{"formula": "AlSnGeSb", "sg": "R3m", "xc": "r²SCAN+rVV10", "net magnetization [μB/atom]": 0.0}
{"formula": "GaAl4", "sg": "P-3m1", "xc": "revTPSS", "net magnetization [μB/atom]": 0.0}
{"formula": "Co2Pt6BeSi3", "sg": "F-43m", "xc": "r2SCAN meta-GGA", "net magnetization [μB/atom]": 0.0}
{"formula": "(OF2)(PF5)", "sg": "Pm", "xc": "PBE0", "net magnetization [μB/atom]": 0.0}
{"formula": "V2SiO4", "sg": "Pmma", "xc": "r²SCAN+U", "net magnetization [μB/atom]": 0.0}
{"formula": "Lu2GeO5", "sg": "C2/c", "xc": "r2SCAN meta-GGA", "net magnetization [μB/atom]": 0.0}
{"formula": "TaRu3C", "sg": "Pm-3m", "xc": "revTPSS", "net magnetization [μB/atom]": 0.0}
{"formula": "PaUTi", "sg": "P6_3/mmc", "xc": "r2SCAN meta-GGA", "net magnetization [μB/atom]": 0.0}
{"formula": "CdZn2I6", "sg": "Pc", "xc": "r²SCAN+rVV10", "net magnetization [μB/atom]": 0.0}
{"formula": "Na2NiHfO4", "sg": "C2/c", "xc": "r²SCAN+U", "net magnetization [μB/atom]": 0.0}
{"formula": "Y4Be4Al3Si", "sg": "P-6m2", "xc": "r2SCAN meta-GGA", "net magnetization [μB/atom]": 0.0}
{"formula": "Mn3TaO8", "sg": "P1", "xc": "HSE06 hybrid DFT", "remark": "the magnetic order is undecided", "net magnetization [μB/atom]": 0.2}
{"formula": "Hf2Zr5NbN8", "sg": "Immm", "xc": "r2SCAN meta-GGA", "remark": "the magnetic order is undecided", "net magnetization [μB/atom]": 0.0}
{"formula": "dicalcium stannide", "sg": "I4/mmm", "xc": "r2SCAN meta-GGA", "net magnetization [μB/atom]": 0.0}
{"formula": "Zn5SeS4", "sg": "I-4m2", "xc": "HSE06 hybrid DFT", "net magnetization [μB/atom]": 0.0}
{"formula": "CuMg5O6", "sg": "C2", "xc": "r²SCAN+U", "net magnetization [μB/atom]": 0.0}
{"formula": "Y2ScAlN", "sg": "P4/mmm", "xc": "r2SCAN meta-GGA", "net magnetization [μB/atom]": 0.0}
{"formula": "germanium(IV) fluoride", "sg": "Cmce", "xc": "optB86b-vdW", "net magnetization [μB/atom]": 0.0}
{"formula": "Sc2SnTe", "sg": "R-3m", "xc": "r²SCAN+rVV10", "net magnetization [μB/atom]": 0.0}
{"formula": "Cu15In4CrS20", "sg": "I-4", "xc": "r²SCAN+rVV10", "net magnetization [μB/atom]": 0.0}
{"formula": "Ac3S4", "sg": "I-43d", "xc": "r²SCAN+rVV10", "net magnetization [μB/atom]": 0.0}
{"formula": "patrónite (vanadium tetrasulfide)", "xc": "r²SCAN+rVV10", "net magnetization [μB/atom]": 0.0}
{"formula": "In2SnS", "sg": "I-42d", "xc": "HSE06 hybrid DFT", "net magnetization [μB/atom]": 0.0}
{"formula": "CsCuAuNbTe4", "sg": "Pna21", "xc": "r²SCAN+rVV10", "net magnetization [μB/atom]": 0.0}
{"formula": "Cu3Ge15O26", "sg": "Pm", "xc": "DFT (PBEsol)", "net magnetization [μB/atom]": 0.0}
{"formula": "PdRh3Mo2O12", "sg": "Cmm2", "xc": "r²SCAN+U", "net magnetization [μB/atom]": 0.1}
{"formula": "Sr4CdSi7", "sg": "P-6m2", "xc": "r2SCAN meta-GGA", "net magnetization [μB/atom]": 0.0}
{"formula": "titanium digermanide", "sg": "Cmcm", "xc": "r2SCAN meta-GGA", "net magnetization [μB/atom]": 0.0}
{"formula": "ZnIn6SbO12", "sg": "R-3", "xc": "r2SCAN meta-GGA", "net magnetization [μB/atom]": 0.0}
{"formula": "Cs2(NO3)Br", "sg": "Imm2", "xc": "rev-vdW-DF2", "net magnetization [μB/atom]": 0.0}
{"formula": "La3Mo2O10", "sg": "P1", "xc": "r²SCAN+U", "remark": "the magnetic order is undecided", "net magnetization [μB/atom]": 0.1}
{"formula": "LaThSbS", "sg": "R3m", "xc": "rev-vdW-DF2", "net magnetization [μB/atom]": 0.0}